DFT results

ternary skutterudite Ge3Ir2S3 (R-3, rhombohedral), S-site O (O_S), site 18f at 0.03 0.19 0.83 by r2SCAN with HSE06 band edges -> unpaired electrons (charge 0) 0.00, unpaired electrons (charge -1) 1, unpaired electrons (charge -2) 0.00
In2AlSb3 (I-4m2), In vacancy by r2SCAN+rVV10 with HSE06 band edges -> unpaired electrons (charge 0) 1, unpaired electrons (charge -1) 0.00, unpaired electrons (charge -2) 1, unpaired electrons (charge -3) 0.00
Sr6SnO8 (strontium tin oxide) (Fm-3m, cubic), O-site Cl (Cl_O), site 24e at 0.21 0 0 by r2SCAN with HSE06 band edges -> unpaired electrons (charge +1) 0.00, unpaired electrons (charge 0) 1, unpaired electrons (charge -1) 0.00
Y2Te3 (yttrium telluride) (R-3m, rhombohedral), Y-site Hf (Hf_Y) by r2SCAN+rVV10 with HSE06 band edges (remark: further charges may be stable) -> unpaired electrons (charge +1) 0.00, unpaired electrons (charge 0) 1
La4N2Se3 (C2/c), La vacancy, site 8f at 0.16 0.42 0.57 by r2SCAN+rVV10 with HSE06 band edges -> unpaired electrons (charge +3) 0.00, unpaired electrons (charge +2) 1, unpaired electrons (charge +1) 0.00, unpaired electrons (charge -3) 0.00
YAlTeO6 (P-31c, trigonal), Te-site Cr (Cr_Te) by r2SCAN with HSE06 band edges (remark: further charges may be stable) -> unpaired electrons (charge +1) 1, unpaired electrons (charge 0) 0.00, unpaired electrons (charge -1) 1, unpaired electrons (charge -2) 2, unpaired electrons (charge -3) 3
Ba2InTaO6 (barium indium tantalum oxide) (Fm-3m, cubic), Ta-site Co (Co_Ta) by r2SCAN with HSE06 band edges -> unpaired electrons (charge +3) 3, unpaired electrons (charge +1) 3, unpaired electrons (charge 0) 2, unpaired electrons (charge -1) 1, unpaired electrons (charge -3) 3, unpaired electrons (charge -4) 2
ordered Ca3SbAs0.5P0.5 (P21/c, monoclinic), Sb-on-P antisite defect (Sb_P) by r2SCAN+rVV10 with HSE06 band edges -> unpaired electrons (charge +1) 1, unpaired electrons (charge 0) 0.00
Sr-Sn compound Sr2Sn (Pnma, orthorhombic), Sn-site B (B_Sn) by r2SCAN with HSE06 band edges -> unpaired electrons (charge 0) 1, unpaired electrons (charge -1) 0.00
KF·2H2O (Pmc21, orthorhombic), interstitial F (F_i) by r2SCAN+rVV10 with HSE06 band edges -> unpaired electrons (charge +1) 0.00, unpaired electrons (charge 0) 1, unpaired electrons (charge -1) 0.00
ordered Mg0.25Cd0.75Te (I-42m, tetragonal), Cd-on-Te antisite defect (Cd_Te) by r2SCAN+rVV10 with HSE06 band edges (remark: further charges may be stable) -> unpaired electrons (charge +2) 0.00, unpaired electrons (charge 0) 0.00, unpaired electrons (charge -1) 1
gamma-Si3N4, Si-site vacancy (V_Si), site 16d at 0.5 0.5 0.5 by r2SCAN with HSE06 band edges -> unpaired electrons (charge -2) 2, unpaired electrons (charge -3) 1, unpaired electrons (charge -4) 0.00